DFT results

## gas-phase dissociative ionization e⁻ + AlF3(OMe2) → AlF2(OMe2) + F⁺ + 2 e⁻
PBE0-D3(BJ)//ωB97X-D3(BJ) results
remark: not checked against measurements
thermochemical threshold energy at 0 K: 24.28 eV

## monoclinic Ga2O3 in C2/m, β-gallia-type structure, axes b < c < a, β = 104°, in tension along [010], other stresses relaxed
r2SCAN meta-GGA results
true tensile stress (at 1% tensile strain): 2.71 GPa
true tensile stress (at 2.5% tensile strain): 6.52 GPa
true tensile stress (at 5% tensile strain): 12.1 GPa
true tensile stress (at 7.5% tensile strain): 16.6 GPa

## initially bare Si(100), with buckled dimers (p(2×2)), then modified (added Br: 6.8 per nm²), recoil ejection of Br from the surface, kick along the outward normal to the Br atom, which has 1 Br-Si bond to the surface and is outermost, 1.18 nm² cell at 0 K, one trajectory after a recoil of 4.868 eV
r2SCAN molecular dynamics results
kinetic energy of the Br along the normal (at 16.15 fs): 3.99 eV
kinetic energy of the Br along the normal (at 34.85 fs): 2.76 eV
kinetic energy of the Br along the normal (at 53.53 fs): 1.84 eV
kinetic energy of the Br along the normal (at 81.35 fs): 0.97 eV
kinetic energy of the Br along the normal (at 121.1 fs): 0.59 eV

## S atom elimination from MnS2 upon gas-phase electron capture to leave the MnS⁻ anion
B2GP-PLYP-D3(BJ)//ωB97X-D3(BJ) results
remark: not checked against measurements; a ground state's spin is unsure
thermochemical threshold energy at 0 K: 1.00 eV

## the reaction Ru(Me-amd)(CO)2* → Ru(CO)2* + Me-amd* on Al-terminated RuAl(100), Me-amd: N,N'-dimethylacetamidinate
rev-vdW-DF2 results
remark: this method missed its lab check; no saddle, as the path falls straight to the products
energy of the proposed path's top above the adsorbed reactant: 0.02 eV

## *CH3CH(CH)OH → *CH3CH(C)OH + *H over Co(0001)
RPBE//rev-vdW-DF2 results
activation barrier from the adsorbed reactant: 0.19 eV

## gaseous Ru(CO)3(NCMe), name: (acetonitrile)tricarbonylruthenium
binary-encounter-Bethe (BEB) theory on Hartree-Fock orbitals with an ωB97M-V threshold results
remark: not checked against measurements; Hartree-Fock's electronic state may differ from DFT's
peak total electron-impact ionization cross section: 19.8 Å²
electron energy at the peak of the ionization cross section: 86 eV

## clean tungsten (110) surface, reaction Mo(PhEt)2 → C16H19Mo* + H* (by C-H scission; Mo(PhEt)2 = bis(ethylbenzene)molybdenum), 1.13 nm² cell, gas at 10 Pa
transition-state theory on r2SCAN+rVV10 results
remark: this method missed its lab check on sticking probabilities; a lower, reacted state exists; a structure isn't fully relaxed; crowded by its periodic images
log10 of the reaction probability per collision (250 °C): 0.0

## alpha-Al2O3, Ir_Al defect, neutral, 1e20 defects/cm³
r2SCAN + T-matrix and Boltzmann transport results
remark: this method missed its lab check
mean phonon-defect scattering rate from the mass change alone (2 THz): 4.8 ns⁻¹
mean phonon-defect scattering rate from the mass change alone (3 THz): 84 ns⁻¹
mean phonon-defect scattering rate from the mass change alone (4 THz): 570 ns⁻¹
mean phonon-defect scattering rate from the mass change alone (6 THz): 83 ns⁻¹
mean phonon-defect scattering rate from the mass change alone (8 THz): 70 ns⁻¹
mean phonon-defect scattering rate from the mass change alone (12 THz): 43 ns⁻¹

## cubic Ir in Fm-3m, one nitrogen atom captured by a single vacancy, N next to 3 Ir
r2SCAN meta-GGA results
remark: not checked against measurements
binding energy of interstitial N to the vacancy (positive if they attract, without zero-point energy): 0.81 eV
binding energy of interstitial N to the vacancy (positive if they attract, with zero-point energy): 0.85 eV

## amorphous Si3N4, one Ar atom, at one cell's lowest site, centred 2.36 Å from the nearest atom of the undisturbed glass, closest contact Ar to N 2.57 Å
r2SCAN on r2SCAN+rVV10 geometries results
remark: not checked against measurements; a learned potential made the glass
solution energy (from the free gas, negative if bound): 1.73 eV

## Hf4Al3 in P6/mmm, r2SCAN structure
r2SCAN with spin–orbit coupling results
ballistic conductance per area (across the (0001) plane): 0.460 ×10¹⁵ S/m²
ballistic conductance per area (across the (10-10) plane): 0.219 ×10¹⁵ S/m²
ballistic conductance per area (across the (11-20) plane): 0.223 ×10¹⁵ S/m²
ballistic conductance per area (across the (10-11) plane): 0.372 ×10¹⁵ S/m²

## the aqueous equilibrium [La(HO2)(H2O)7]²⁺ + HO2⁻ ⇌ [La(HO2)2(H2O)5]⁺ + 2 H2O, ligand, in any protonation state: peroxide
PBE0-D3(BJ)/SMD//B3LYP-D4 with 12 explicit outer waters results
remark: the same calculation in ωB97M-V/SMD missed its lab check; the method's mean absolute error on like measurements is 2.2 log units
log10 of the binding constant at 25 °C: 2.9

## amorphous InGaZnO4, Ga atom (bonded to 4 O; 3.90 Å from the defect) at an O vacancy holding one H (charge +1; as H on metal; the missing O was bonded to 2 Ga and 1 Zn; nearest metals Ga at 1.8 Å, Zn at 1.8 Å, Ga at 2.9 Å, Zn at 3.8 Å and Ga at 3.9 Å)
LAK on r2SCAN geometries results
remark: such values missed their lab check; a learned potential made the glass
quadrupole coupling C_Q of ⁷¹Ga: -8.6 MHz

## the reaction SiH2Cl2* → SiH2Cl* + Cl* on Si-terminated C54-TiSi2(111) precovered with 17.6 Ti per nm², 1.36 nm² cell
r2SCAN+rVV10//rev-vdW-DF2 results
remark: the same calculation in rev-vdW-DF2 missed its lab check on clean surfaces' barriers; the program warned about an electronic state; an adsorbed state may be short-lived; no saddle, as the path falls straight to the products; a reactant or product has no intact minimum; further bonds break past the saddle
energy of the proposed path's top above the separately adsorbed products: 4.14 eV

## bond scission N2H4(a) → NH2NH(a) + H(a) on Ru(0001) with an ethylbenzene adlayer of 1.3 molecules/nm², 1.59 nm² cell, PhEt: ethylbenzene
rev-vdW-DF2 results
remark: not checked against measurements
reaction energy (each species adsorbed separately): -0.78 eV